Calculated properties

rev-vdW-DF2 predicts that Te4WZr (P-6m2) (lattice parameters set to WMoTe4 values) has an average distance from each atom to its closest neighbor of 2.803 angstrom and an average Zr-site bond length (6 nearest neighbors) of 2.873 angstrom.
DFT-PBEsol gives a sheet of LaTe6Y (+1.5% in-plane biaxial strain) an average distance from each atom to its closest neighbor of 3.151 angstrom, a separation of the outermost nuclei along the surface normal of 9.126 angstrom, a minimum first-shell distance around Y of 3.172 angstrom and a maximum first-shell bond length around yttrium of 3.279 angstrom.
DFT-PBE predicts that Co8Ge5Si3 (R3) ([0001], [1-100] shear strain component = +4.5%) has an average distance from each atom to its closest neighbor of 2.338 angstrom, a minimum first-shell distance around Ge of 2.334 angstrom and a maximum first-shell bond length around germanium of 2.893 angstrom.
DFT-PBE predicts that AlB4GaMn4 (C2/m) (+1.5% (010) biaxial strain, out-of-plane dimension fixed) has an average distance from each atom to its closest neighbor of 2.031 angstrom, a minimum first-shell distance around Ga of 2.376 angstrom and a maximum first-shell bond length around gallium of 2.939 angstrom.